Simulation summary

gamma-Si3N4 [Fd-3m] / DFT (PBE) / harmonic average of the effective mass of holes over crystal directions: 0.758 m₀
In2Al2P3As [Amm2], on the lattice of Ga2Al2P3As / DFT (PBEsol) / harmonic average of the effective mass of holes over crystal directions: 0.248 m₀
ordered Ge1.5Si1.5N4 [C2] / DFT (PBEsol) (remark: doubtful) / harmonic average of the effective mass of holes over crystal directions: 1.377 m₀
Mg3Zn5O8 [Pm], +1.5% shear strain between [001] and [010] / PBEsol+D3 (remark: doubtful: the differences between the cells may be largely numerical noise or rounding) / harmonic average of the effective mass of holes over crystal directions: 0.768 m₀
Sb4S3Se3 [P21/m], +1% biaxial strain in the (001) plane, other dimensions held / r2SCAN+D3(BJ) / harmonic average of the effective mass of holes over crystal directions: 0.941 m₀ / strain-induced change in total energy: 1.298 meV per atom / half-trace of the in-plane stress tensor (compression negative): 0.858 GPa
ScAlO3 [R3c], +1.2% uniaxial strain along [11-20] / DFT (PBE) / harmonic average of the effective mass of holes over crystal directions: 1.074 m₀ / strain-induced change in total energy: 1.160 meV per atom / uniaxial stress σ (positive in tension): 3.294 GPa
GaAl3As3Sb [Cm], +4.5% shear strain between [001] and [010] / PBE+D3(BJ) / harmonic average of the effective mass of holes over crystal directions: 0.188 m₀
In5AlP6 [P-4m2] / vdW-DF (remark: doubtful: the result may owe much to the strain of another method's geometry) / harmonic average of the effective mass of holes over crystal directions: 0.198 m₀
GaAl2N2P [P21] / vdW-DF-cx (remark: doubtful) / harmonic average of the effective mass of holes over crystal directions: 0.489 m₀
Ga5InP6 [P3m1] / DFT (PBEsol) / harmonic average of the effective mass of holes over crystal directions: 0.276 m₀
rock-salt LiCl [Fm-3m] / DFT (r2SCAN) (remark: doubtful) / harmonic average of the effective mass of holes over crystal directions: 1.170 m₀
CrF2 [P21/c], +2.25% uniaxial strain along [100] / PBEsol+U / harmonic average of the effective mass of holes over crystal directions: 3.383 m₀ / largest on-site spin moment: 3.860 μ_B; vs experimental value: unstrained CrF2 (distorted rutile, P21/c): ordered moment = 3.96 μB (for Cr)
Zr3Sn3N8 [R-3m] / DFT (PBEsol) (remark: doubtful) / harmonic average of the effective mass of holes over crystal directions: 0.966 m₀
ordered Sb2Se1.5Te1.5, 2D sheet, biaxial in-plane strain ε = +1.5% / DFT (PBE) (remark: doubtful: the gap is so narrow that the bands may be inverted) / harmonic average of the effective mass of holes over crystal directions: 0.436 m₀
ordered In0.25Ga0.25Al0.5N [Cm], under biaxial strain of -2% in the (001) plane / DFT (PBEsol) / harmonic average of the effective mass of holes over crystal directions: 0.552 m₀ / strain-induced change in total energy: 9.976 meV per atom / half-trace of the in-plane stress tensor (compression negative): -6.752 GPa
Ti2Pt2AlP [R3m] / DFT (LDA) / harmonic average of the effective mass of holes over crystal directions: 0.866 m₀
PbCdSe2 [Cm] / r2SCAN+rVV10 (remark: doubtful: the gap is so narrow that the bands may be inverted) / harmonic average of the effective mass of holes over crystal directions: 0.195 m₀
Sr3ZrTi2O9 [Cmmm], under biaxial strain of -2.25% in the (001) plane / DFT (r2SCAN) (remark: doubtful) / harmonic average of the effective mass of holes over crystal directions: 1.211 m₀
SnHfSiO6 [P2], ε_[010] = -1.5%, uniaxial / DFT (LDA) (remark: doubtful) / harmonic average of the effective mass of holes over crystal directions: 2.886 m₀
Sc2PbSnO6 [R-3] / LAK / harmonic average of the effective mass of holes over crystal directions: 5.715 m₀
Ga5B2N7 [R3m] / DFT (PBEsol) / harmonic average of the effective mass of holes over crystal directions: 0.487 m₀
LaLuO3 [C2/m] / DFT (r2SCAN) (remark: doubtful) / harmonic average of the effective mass of holes over crystal directions: 2.188 m₀
GaAlSb2 [Pmc21] / DFT (PBEsol) / harmonic average of the effective mass of holes over crystal directions: 0.080 m₀
KBiHf2O6 [Pmm2], ε_[010] = +3%, uniaxial / DFT (r2SCAN) (remark: doubtful) / harmonic average of the effective mass of holes over crystal directions: 1.773 m₀ / strain-induced change in total energy: 7.677 meV per atom